DFT results

r²SCAN on r²SCAN+rVV10 geometries gives an I atom (bonded to Hf) of intact adsorbed HfI4 on bare monoclinic HfO2(-111) (coverage 0.76 per nm²) an initial-state Bader charge of I (no core hole) of -0.55 e, a final-state Bader charge of I, including the core-hole charge of 0.12 e and an adsorbate Bader electron gain in the core-hole state (overstates charge transfer) of 0.24.

r²SCAN on HSE06 geometries predicts that interstitial Ti in zinc-blende GaAs [F-43m] (charge +1, spin 3/2, about Td symmetry, nucleus: As with 4 Ga at 2.39 to 2.46 Å, 5.02 Å from the atom with the most spin, mean of 4 alike) (remark: the isotropic part lacks core polarization; in a test radical the isotropic part was over 25% off the all-electron value) has a ⁷⁵As isotropic hfcc of 9.70 MHz and a ⁷⁵As dipolar hyperfine coupling A$_{dip}$ (A∥ = A$_{iso}$ + 2A_dip) of -0.72 MHz.

r2SCAN predicts that a suspended (110)-oriented film, 1.18 nm in thickness, of HfSi$_2$ [Cmcm] ([001] transport at 300 K, 20-atomic-layer slab with two Si-terminated surfaces, each cleaved 0.38 Å above the underlying Si layer, from projections onto atom-centered spheres) has a layer-resolved ballistic conductance fraction (layer 1 from the top, Si plane) of 7.0 %, a layer-resolved ballistic conductance fraction (layer 2 from the top, Si plane) of 4.4 %, a layer-resolved ballistic conductance fraction (layer 3 from the top, Si plane) of 5.8 %, a layer-resolved ballistic conductance fraction (layer 4 from the top, Hf plane) of 9.0 %, a layer-resolved ballistic conductance fraction (layer 5 from the top, Hf plane) of 10.1 % and a layer-resolved ballistic conductance fraction (layer 6 from the top, Si plane) of 2.3 %.

RPBE on rescaled r²SCAN geometries predicts that the point defect $\mathrm{O_{i}}$ in Re [P6$_3$/mmc] (at 1 bar O$_2$, assuming no compound formation) (remark: the same calculation in r2SCAN missed its lab check on heats of solution) has a log10 of the oxygen solubility (atoms per host atom) at 100 °C of -13.3, a log10 of the oxygen solubility (atoms per host atom) at 400 °C of -9.5 and a log10 of the oxygen solubility (atoms per host atom) at 800 °C of -7.7.

HISS gives Si on Al's site near the interface of amorphous Al2O3 on amorphous SiO2 (4.9 Å into the amorphous Al2O3 from interface 2, at a site bonded to 5 O) (remark: one site in one model; the glass itself may hold the carrier; includes a wider rearrangement of the stack; involves a charge at which the stack's own anions bond to each other; the same calculation in HSE06 missed its lab check) a (+3/+1) charge transition level above the VBM of amorphous Al$_2$O$_3$ of 0.79 eV.

PBEsol on r²SCAN+rVV10 geometries gives the W/o-Hf$_{0.5}$Zr$_{0.5}$O$_2$/W stack in short circuit ((001)-oriented Pca2_1 film, (110)-oriented metal) (8 cation planes thick, ordered alloy, bcc W strained to fit the film, abrupt single-domain model, polarization counted from cubic fluorite, with Zr in place of all the outermost cations at its top interface) (remark: not checked against measurements) an up-minus-down polarization difference in n-type SBH, averaged over both electrodes of 0.01 eV and a ΔE (P$_{up}$ state minus P$_{down}$ state) of -0.02 J/m^2.

PBEsol predicts that Pd diffusion in bulk Rh (remark: the same calculation in r2SCAN missed its lab check) has an energy of Pd in the substitutional position above its ground-state configuration there of 0.00 eV and a ΔE(Pd_Rh–V_Rh) vs. the lowest-energy Pd configuration there of 1.94 eV.

harmonic transition-state theory on optB88-vdW//rev-vdW-DF2 gives the reaction Si3H8* → SiH3SiH2SiH2* + H* on Si-terminated NiSi2(111) precovered with 1.7 PF3 per nm² (1.15 nm² cell) (remark: the same calculation in rev-vdW-DF2 missed its lab check on clean surfaces' barriers; an adsorbed state may be short-lived; only an estimate, as no saddle converged) a 300 °C reverse rate constant per site at unit coverages, log10(k/s⁻¹) of -0.1.

rev-vdW-DF2 predicts that the reaction AlCl3I* → AlCl3* + I* on Al/Cu-terminated η2-CuAl(001) (axes b < c < a) (remark: this method missed its lab check) has an E$_{TS}$ − E$_{IS}$, with the adsorbed reactant as initial state of 0.09 eV.

RPBE on r²SCAN geometries predicts that Li impurity in RuSi [Pm-3m] (chemical-potential range limited by precipitation of the pure elements or by vacancies forming spontaneously, without other compounds as competing phases) (remark: the same calculation in r2SCAN missed its lab check; this route is in doubt) has an equilibrium E$_a$ for Ru-vacancy-assisted diffusion from the ground-state site, Ru-rich of 6.50 eV and an equilibrium activation energy for diffusion by the Ru vacancy mechanism, relative to its most stable site (Si-rich limit) of 5.09 eV.

r2SCAN predicts that Cl trapped at a vacancy of C in TiC [Fm-3m] (Cl next to 6 Ti and 12 C) (remark: rough, from a coarse k-mesh) has a defect relaxation volume of 9.6 Å3.

ωB97M-V//r²SCAN+rVV10 gives the reaction Zr* + CO(g) → Zr(CO)* at the added Zr atom (originally bonded to 6 F) on β-ZrF$_4$(100) slab with one ZrF$_4$ unit added (surface area of 1.54 nm² per cell) (remark: not checked against measurements) a reaction energy of ligand uptake of -0.43 eV.

LDA predicts that anatase TiO2 with 3 P for Ti and 1 Li for Ti in 16 formula units (lowest arrangement found, stress-free, space group P1, the ideal anatase cell's axes a ≤ b) (remark: the same calculation in r2SCAN+rVV10 missed its lab check) has a wavenumber of the soft transverse optical phonon polarised along a of 277 cm⁻¹, a frequency of the soft mode polarized along b of 112 cm⁻¹, a soft-mode frequency along the c axis of 334 cm⁻¹, a soft-mode fraction of the ionic dielectric constant along a of 0.07, a fractional soft-mode contribution to ε$_{ion}$ along b of 0.08 and a relative weight of the soft mode in the phonon part of the permittivity (E ∥ c) of 0.10.

B3LYP-D4/C-PCM with no outer waters gives aqueous [Sn(C2H3O2)2(OH)2(H2O)2] (octahedral, singlet, ligand bound by 2 carboxyl O; ligand, in any protonation state: acetate) a shortest Sn–ligand bond distance among the carboxyl O donors of 2.111 Å, a d$_{max}$(Sn–O_carboxyl) of 2.126 Å, a minimum Sn–OH bond distance of 2.004 Å, a maximum Sn–OH bond distance of 2.009 Å and a Sn–O(H2O) bond length of 2.179 Å.

RPBE//rev-vdW-DF2 gives the reaction CH3I* → CH3* + I* on Al-terminated Ni2Al3(10-11) an E$_{TS}$ − E$_{IS}$, with the adsorbed reactant as initial state of 0.42 eV and an E$_a$,app (from the gas-phase reactant) of 0.21 eV.

r²SCAN on r²SCAN+rVV10 geometries predicts that one He atom in amorphous Y$_2$Si$_2$O$_7$ network (at one cell's bottleneck, in a ring of 3 Y and 3 O atoms, centred 1.88 Å from the nearest atom of the undisturbed glass, closest contact He to O 2.09 Å) (remark: not checked against measurements; a learned potential made the glass; bonds of the glass change) has a permeation energy barrier ΔE$_{perm}$ (top of the easiest pathway through the glass, with the free gas as zero) of 1.27 eV and a diffusion activation energy E$_D$ (maximum along the most favourable pathway through the glass, measured from the most stable site) of 1.17 eV.

optB86b-vdW on r²SCAN geometries predicts that Ag impurity in RhSi [Pnma] (chemical-potential range limited by precipitation of the pure elements or by vacancies forming spontaneously, without other compounds as competing phases) (remark: the same calculation in r2SCAN missed its lab check) has an equilibrium activation energy for diffusion by the Si vacancy mechanism, relative to its most stable site (Rh-rich limit) of 1.89 eV and an equilibrium E$_a$ for Si-vacancy-assisted diffusion from the ground-state site, Si-rich of 6.17 eV.

r²SCAN+rVV10 predicts that the short-circuited Rh/o-Hf$_{0.5}$Zr$_{0.5}$O$_2$/Rh heterostructure (polar Pca2_1 phase, all layers (111)-oriented) (6 cation planes thick, ordered alloy, fcc Rh strained to fit the film, abrupt single-domain model, polarization counted from cubic fluorite, with 1/2 H added for each outermost cation at its top interface, polarized toward the top interface, at the interface that the polarization points away from) (remark: not checked against measurements) has a number of contacts per unit area between film O and electrode Rh atoms of 11.0 per nm², a shortest contact distance between film O and electrode Rh atoms of 1.97 Å, a mean interfacial bond length between film O and electrode Rh of 2.18 Å, a number of contacts per unit area between film Zr and electrode Rh atoms of 17.7 per nm², a shortest contact distance between film Zr and electrode Rh atoms of 2.91 Å and a mean interfacial bond length between film Zr and electrode Rh of 3.45 Å.

r²SCAN-D4//ωB97X-D3(BJ) gives gaseous TeMe(NEt2) (name: (diethylamido)(methyl)tellurium) (remark: not checked against measurements) a vertical ionization energy of 7.55 eV, an adiabatic electron affinity (anion is a weakly bound complex of fragments) of 0.69 eV and a VDE (anion optimizes to a loose complex of fragments) of 2.12 eV.

r²SCAN ΔSCF on HSE06 geometries gives an added F atom (bonded to 1 Si at 1.58 Å; 3.9 Å into the amorphous Si4O5N2 from the interface) at an O vacancy with added F (charge 0; spin moment 1 μB; 2.1 Å into the amorphous Si4O5N2 from the interface) in a stack of Si$_4$O$_5$N$_2$-covered Si(001) (remark: atoms' shifts narrowly missed their lab check; one small model of the interface; the mean of any spin-split line) a F 1s BE (vs. Si VBM, calibrated to one measured peak) of 686.30 eV.

r²SCAN-D4/SMD//B3LYP-D4 predicts that the reaction of HF with Ge(OH)$_3$–OGe(OH)$_3$ (model compound for GeO$_2$) that cleaves the Ge–O linkage in aqueous solution (2 additional explicit H₂O, etchant at 1 mol L⁻¹, associative reaction path) (remark: this method missed its lab check) has a ΔG$_{RC}$ relative to isolated reactants (T = 25 °C) of 2.2 kJ mol⁻¹, a Gibbs energy of activation for TS1 measured from the separated reactants (Ge-F formation and H transfer, 25 °C) of 27.9 kJ mol⁻¹, a Gibbs free energy of the first intermediate (adduct) relative to the separated reactants at 25 °C of 10.4 kJ mol⁻¹, a free energy of intermediate 2 (an adduct) with respect to the isolated reactants at 25 °C of 3.6 kJ mol⁻¹ and a Gibbs energy ΔG of the post-reactive complex relative to the reactants at infinite separation (25 °C) of 6.6 kJ mol⁻¹.

optB88-vdW//rev-vdW-DF2 gives C$_2$H$_4$* dissociation to 2 CH$_2$* on Ir(100) (remark: the same calculation in rev-vdW-DF2 missed its lab check) an E$_{TS}$ − E$_{IS}$, with the adsorbed reactant as initial state of 1.21 eV and an E$_a$,app (from the gas-phase reactant) of -0.42 eV.

r²SCAN+rVV10 predicts that polar orthorhombic (Pca21) ZrO2 with Sc on 12.5% of the cation sites and Mo on 6.25% of the cation sites (stress-free, one quasi-random Zr26Sc4Mo2O64 cell) has an average Bader charge of Sc of 2.13 e, an average Bader charge of Zr of 2.69 e, an average Bader charge of Mo of 2.84 e and an average Bader charge of O of -1.31 e.

HSE06 gives the point defect $\mathrm{Zn_{Hf}}$ in zircon-type HfSiO$_4$ (charge -1, spin 1/2, about Cs symmetry, nucleus: Zn with 6 O at 2.06 to 2.26 Å, part of the defect, 2.7 Å from the atom with the most spin) (remark: this charge is never the stable one) a zinc-67 nuclear quadrupole coupling constant (NQCC) of 15.9 MHz, an EFG asymmetry parameter η of 0.14, a Voronoi spin population of the atom of 0.001 electrons, a s-projected spin magnetization within the atom's PAW sphere of -0.001 electrons, a local p-channel spin population (PAW-sphere projection) of -0.002 electrons and a d-projected spin magnetization within the atom's PAW sphere of 0.005 electrons.

RPBE//r²SCAN+rVV10 predicts that the reaction F(g) → F(surface) on initially clean Ru(10-10) after adsorption of 1.1 F atoms per nm² (surface area of 0.92 nm² per cell) (remark: r2SCAN+rVV10 missed its lab check; r2SCAN+rVV10's magnetism here may be an artefact) has an average ΔE of reaction over the coverage range from zero to the present coverage of -4.05 eV.

r2SCAN predicts that an O atom (bonded to 3 In; 3.72 Å from the defect) at interstitial H (charge -1; as H on metal; nearest metals Ga at 1.5 Å, In at 2.5 Å, Ga at 2.6 Å, Ga at 3.1 Å and In at 3.4 Å) in amorphous oxide of In and Ga in the atomic ratio 2:1 (remark: such values missed their lab check; a learned potential made the glass; usually not the lowest form at this charge; includes a lasting rearrangement of the glass) has a nuclear quadrupole coupling constant C_Q of ¹⁷O of 5.13 MHz and an EFG asymmetry parameter η of 0.32.

r²SCAN+rVV10 predicts that the reaction O-InMe(dmp)* + H2O → O-In(OH)(dmp)* + CH4 (co-reactant's ligand exchange; following O-H* + InMe2(dmp) → O-InMe(dmp)* + CH4; the grafted In is bonded to two OH of the surface; dmp = 3-dimethylaminopropyl) on hydroxylated β-Ga2O3(010), with 5.8 terminal OH and 5.8 bridging OH per nm² (1.37 nm² cell) has a Bader charge of the reacting In atom at the transition state of 1.69 e and a Bader charge of the reacting C atom at the transition state of -0.41 e.

RPBE//r²SCAN+rVV10 gives the etch step (*O)3Si(OSi(CH3)3) + HCl(g) → (*O)3SiCl + Si(CH3)3(OH)(g) (HCl replacing OSi(CH3)3) on amorphous SiO$_2$ carrying 2.1 O-bound trimethylsilyl groups and 2.1 OH on each square nanometer (Si site with initial Si-O bond lengths of 1.59, 1.61, 1.65 and 1.65 Å, cleavage of the 1.59 Å bond, 1.45 nm² surface cell) (remark: r2SCAN+rVV10 missed its lab check on barriers; a higher saddle may lie on the way; one patch of a glass that a learned potential made; one site of one small amorphous model; the saddle covers only a later part of the step; the saddle covers only part of the step) a reverse activation barrier with respect to the adsorbed final state of 0.89 eV.

RPBE on r²SCAN+rVV10 geometries predicts that a wurtzite-structured Zn$_{0.67}$Mg$_{0.33}$O(0001) thin film with zirconium (0001) top and bottom electrodes shorted together (thickness: 8 cation planes, alloy ordering: zigzag chains of the minority cation, electrodes: hcp Zr strained to the film, domain state: single) (remark: the same calculation in HSE06 missed its lab check; an interface reacted; carriers spilled into the film in r2SCAN+rVV10, so barriers and fields reflect a pinned band edge, not the interface) has an electron Schottky barrier height with polarization pointing away from the interface of -0.89 eV, an n-type Schottky barrier with polarisation pointing towards the interface of -0.07 eV, an E$_F$ − E$_V$ at the interface that the polarisation points away from of 2.71 eV and a hole Schottky barrier height with polarization pointing toward the interface of 1.88 eV.

r²SCAN+rVV10//rev-vdW-DF2 gives the reaction CH$_3$OH* → CH$_3$* + OH* on Mo(110) precovered with 2.3 (Cp) per nm² (in-plane cell area 1.75 nm²) (remark: not checked against measurements) an energy of reaction with all species adsorbed separately of -2.06 eV.

r²SCAN+rVV10 gives vacancy-compensated Mg-doped Pca2₁ Hf$_{0.75}$Zr$_{0.25}$O$_2$, Mg on 6.25% of cation sites and vacancies on 3.12% of O sites (zero stress, single Hf$_{23}$Zr$_7$Mg$_2$O$_{62}$ SQS, homogeneous polarization switching via Pbcm, O ions crossing the cation planes) (remark: not checked against measurements) a switching barrier E$_b$ of 160.1 meV per formula unit, an energy offset of the reversed-polarization state from the starting state, without dopant migration of 13.9 meV per formula unit and a half the switched polarization along c of 69.3 μC cm⁻².

rev-vdW-DF2 predicts that a ZrSSe (S-Zr-Se from the bottom) on SnSe$_2$ bilayer midway between AbC AbC and AbC BcA stacking (site order bottom to top, uppercase = anion, coherently strained layers) (remark: not checked against measurements) has a potential step ΔV (upper minus lower vacuum) of -62.7 mV.